compound; symmetry; theory; result
PdRhSr2Zn; No. 44; r²SCAN; "Im ε_inter at ħω = 0.5 eV 32; Im ε_inter at ħω = 0.75 eV 27; Im ε_inter at ħω = 1 eV 19; Im ε_inter at ħω = 1.25 eV 16; Im ε_inter at ħω = 1.5 eV 16; Im ε_inter at ħω = 2 eV 12"
Al2Ca3Ga3; No. 63; r²SCAN; "Im ε_inter at ħω = 0.5 eV 33; Im ε_inter at ħω = 0.75 eV 24; Im ε_inter at ħω = 1 eV 26; Im ε_inter at ħω = 1.25 eV 28; Im ε_inter at ħω = 1.5 eV 29; Im ε_inter at ħω = 2 eV 25"
Ag2LaMg3; No. 191; r²SCAN; "Im ε_inter at ħω = 3 eV 4.6; Im ε_inter at ħω = 5 eV 4.3"
ZrRh2Cu; Fm-3m; r²SCAN; "Im ε_inter at ħω = 3 eV 20; Im ε_inter at ħω = 5 eV 12"
Ti2W2C3; C2/m; r²SCAN; "Im ε_inter at ħω = 0.5 eV 29; Im ε_inter at ħω = 0.75 eV 24; Im ε_inter at ħω = 1 eV 25; Im ε_inter at ħω = 1.25 eV 27; Im ε_inter at ħω = 1.5 eV 29; Im ε_inter at ħω = 2 eV 22"
ordered Mg2IrGe0.5Si0.5; No. 187; r²SCAN; "Im ε_inter at ħω = 3 eV 8.5; Im ε_inter at ħω = 5 eV 9.7"
GaMgZn; No. 187; r²SCAN; "Im ε_inter at ħω = 3 eV 16; Im ε_inter at ħω = 5 eV 2.8"
AgAl4La2Si3; No. 115; r²SCAN; "Im ε_inter at ħω = 0.5 eV 119; Im ε_inter at ħω = 0.75 eV 69; Im ε_inter at ħω = 1 eV 47; Im ε_inter at ħω = 1.25 eV 33; Im ε_inter at ħω = 1.5 eV 29; Im ε_inter at ħω = 2 eV 21"
ordered YGa1.5Al0.5; No. 8; r²SCAN; "Im ε_inter at ħω = 3 eV 19; Im ε_inter at ħω = 5 eV 7.2"
ordered Ni3Sn0.5Si0.5; No. 123; r²SCAN; "Im ε_inter at ħω = 0.5 eV 37; Im ε_inter at ħω = 0.75 eV 66; Im ε_inter at ħω = 1 eV 86; Im ε_inter at ħω = 1.25 eV 63; Im ε_inter at ħω = 1.5 eV 48; Im ε_inter at ħω = 2 eV 24"
Ni6RhZn; No. 69; r²SCAN; "Im ε_inter at ħω = 3 eV 12; Im ε_inter at ħω = 5 eV 5.3"
GePPt6Sr2; No. 59; r²SCAN; "Im ε_inter at ħω = 3 eV 9.8; Im ε_inter at ħω = 5 eV 5.7"